Calculated properties

Within r2SCAN, 2H-Ag is found to have a N(E) within ~0.4 eV of E<sub>F</sub> of 0.273 states/eV per atom.

Within r2SCAN, a neutral calcium-site vacancy in CaGa<sub>2</sub>Sb<sub>2</sub> (R-3m) (35 atoms per supercell) is found to have a N(E) within ~0.4 eV of E<sub>F</sub> of 0.148 states/eV per atom.

Mg<sub>3</sub>Bi (Pm-3m) was studied in PBE, where its N(E) within ~0.4 eV of E<sub>F</sub> equals 0.384 states/eV per atom.

Within PBE, a neutral single vacancy in Ge (I4<sub>1</sub>/amd) ((001)-oriented, in-plane biaxial strain of +1%, supercell size 32 atoms) is found to have a N(E) within ~0.4 eV of E<sub>F</sub> of 0.231 states/eV per atom.

Within revPBE, a neutral Sn vacancy in SnGe (F-43m) (32-atom cell) is found to have a N(E) within ~0.4 eV of E<sub>F</sub> of 0.324 states/eV per atom.

Within PBEsol, an iron substitutional on cobalt in MnCoTe (F-43m) (1 of 8 replaced) is found to have a N(E) within ~0.4 eV of E<sub>F</sub> of 0.456 states/eV per atom, a spin polarisation of the electronic states near the Fermi level of 95.57 %, a total spin magnetic moment of the cell of 31 μ_B and a largest atomic spin magnetic moment of 3.423 μ_B.

Within PBE+D3(BJ), a bismuth substitutional on niobium in NbWS<sub>2</sub>Se<sub>2</sub> (P-6m2) (1 of 4 replaced) is found to have a N(E) within ~0.4 eV of E<sub>F</sub> of 0.367 states/eV per atom.

Within PBE, a neutral sodium-site vacancy in cubic Laves phase NaAu<sub>2</sub> (24 atoms per supercell) is found to have a N(E) within ~0.4 eV of E<sub>F</sub> of 0.263 states/eV per atom.

MoTaSe<sub>2</sub>S<sub>2</sub> (P-6m2) was studied in PBE+D3(BJ) (remark: doubtful: the average over energy may be far from the value at the Fermi level itself, and can even change the other way), where its N(E) within ~0.4 eV of E<sub>F</sub> equals 0.359 states/eV per atom.

MoIrO<sub>4</sub> (P2<sub>1</sub>/c) was studied in TPSS, where its N(E) within ~0.4 eV of E<sub>F</sub> equals 0.298 states/eV per atom, its spin polarisation of the electronic states near the Fermi level equals 47.42 % and its largest atomic spin magnetic moment equals 1.021 μ_B.

Within rev-vdW-DF2, a neutral gallium-site vacancy (site 1 of 4) in Ga<sub>4</sub>B<sub>2</sub>P<sub>5</sub>Sb (P3m1) (36 atoms per supercell) is found to have a N(E) within ~0.4 eV of E<sub>F</sub> of 0.159 states/eV per atom.

A carbon substitutional on boron (site 3 of 3) in NbW<sub>3</sub>B<sub>4</sub> (Amm2) (1 of 12 replaced) was studied in PBE, where its N(E) within ~0.4 eV of E<sub>F</sub> equals 0.384 states/eV per atom.

A phosphorus substitutional on nitrogen (next to 3 Ti and 3 Zr) in HfZrTiN<sub>3</sub> (P3m1) (1 of 12 replaced) was studied in LAK, where its N(E) within ~0.4 eV of E<sub>F</sub> equals 0.331 states/eV per atom.

Within BLYP, a tantalum substitutional on tungsten in WReO<sub>6</sub> (P4/mmm) (1 of 4 replaced) (remark: doubtful) is found to have a N(E) within ~0.4 eV of E<sub>F</sub> of 0.159 states/eV per atom.

Br substituting for Se in LiSnTeSe (R3m) (25% Br) was studied in PBE, where its N(E) within ~0.4 eV of E<sub>F</sub> equals 0.353 states/eV per atom.

Within revTPSS, W3MoB8 (P3m1) is found to have a N(E) within ~0.4 eV of E<sub>F</sub> of 0.269 states/eV per atom.